Calculated properties

With PBE0-D3(BJ), we obtain for the gas-phase reaction Zr(vinyl)4 → Zr(vinyl)3 + vinyl a Zr-C distance to the leaving ligand in the reactant of 2.192 Å, a total Wiberg-Mayer bond order to the leaving ligand of 0.84, a relaxed force constant of the bond that breaks of 171 N/m, a Bader charge on the leaving ligand in the reactant of -0.56 e and an electronic dissociation energy to unrelaxed fragments of 376 kJ/mol.

With HSE06 on r²SCAN geometries, we obtain for an O atom (bonded to 3 In and 1 Zn at 2.17 to 2.38 Å) in amorphous mixed oxide of indium, gallium and zinc in the atomic proportions 5:1:3 (melt-quench model no. 1, without defects) (remark: such values missed their lab check; a learned potential made the glass) a quadrupole coupling C_Q of ¹⁷O of -2.71 MHz.

Calculations on COH* → CO* + H* on Co/Si-terminated CoSi2(110) with rev-vdW-DF2 (remark: not checked against measurements) yield a reaction energy (each species adsorbed separately) of -1.27 eV.

Calculations on a single-atom vacancy on body-centred cubic W(211) (supercell enlarged to 165 sites, unreconstructed) with RPBE (remark: not checked against measurements) yield a formation energy (against the bulk) of 1.04 eV.

With scalar-relativistic PBE0, we obtain for the Sc–Rb pair (neutral atoms, isolated) (lowest-energy electronic solution found, head-on encounter, energy as E_CM) (remark: not checked against measurements) a distance of closest approach (at 1 eV) of 2.414 Å, a distance of closest approach (at 3 eV) of 2.078 Å, a distance of closest approach (at 10 eV) of 1.726 Å, a distance of closest approach (at 30 eV) of 1.413 Å, a distance of closest approach (at 100 eV) of 1.081 Å and a distance of closest approach (at 300 eV) of 0.814 Å.

Calculations on sphalerite-type AlN with Ga occupying 66.7% of the cation sublattice (zero pressure, one Ga32Al16N48 SQS) with r²SCAN+rVV10 (remark: the same calculation in HSE06 missed its lab check) yield a computed band gap (counting any defect levels) of 2.96 eV.

With HSE06, we obtain for a C(Si)-O(i) pair in quartz (silica) [P3221] (charge +1, spin 1/2, about C1 symmetry, nucleus: O with 1 O at 1.33 Å, part of the defect and with the most spin) a principal ¹⁷O hyperfine value (smallest in size) of 77.1 MHz, a principal ¹⁷O hyperfine value (middle in size) of 78.4 MHz, a principal ¹⁷O hyperfine value (largest in size) of -290 MHz and a core-polarization part of the isotropic ¹⁷O hyperfine coupling of 102 MHz.

Calculations on a freestanding ZrO2 membrane with (001) faces and 2 cation layers, derived from the polar oIII polymorph (Pca2_1) (polar c axis, OH⁻ groups added to the positive face and H⁺ ions to the negative face, 1 of each per 27 Å² surface cell) with PBEsol on r²SCAN+rVV10 geometries (remark: not checked against measurements; it may have no barrier to the lower form; sensitive to the arrangement of H; only metastable) yield a vacuum level at the polarization's positive face minus that at its negative face of 0.32 eV.

With PBEsol, we obtain for Ar migration by the interstitial mechanism in diamond-cubic Ge [Fd-3m] (path: the lowest for long-range travel, charge 0) a migration barrier of 1.19 eV.

With ωB97X-D3(BJ), we obtain for gaseous TiOI (name: iodooxotitanium) a harmonic wavenumber (mode 1 of 3 in ascending order) of 83 cm-1, a harmonic wavenumber (mode 2 of 3 in ascending order) of 268 cm-1 and a harmonic wavenumber (mode 3 of 3 in ascending order) of 1082 cm-1.

Calculations on the acidic hydrolysis of Ge(OH)3-OSi(OH)3 (model cluster for the oxide of SiGe) at its Ge–O bond using H3O⁺ in aqueous medium (associative pathway, 3 additional explicit waters, etchant concentration 1 mol/L) with B3LYP-D4/C-PCM (remark: this method missed its lab check; probably too high, as the hydronium must stay beside the bond) yield a Gibbs energy rise at 25 °C (between the two points that set ωB97M-V's barrier) of 59.6 kJ/mol.

Calculations on the N–Nb pair (neutral atoms, isolated) (spin-polarized (unrestricted), lowest state found) with scalar-relativistic r²SCAN yield a net number of unpaired spins (0.15 Å apart) of 0.00, a net number of unpaired spins (0.2 Å apart) of 0.00, a net number of unpaired spins (0.25 Å apart) of 2, a net number of unpaired spins (0.3 Å apart) of 2, a net number of unpaired spins (0.35 Å apart) of 2 and a net number of unpaired spins (0.4 Å apart) of 2.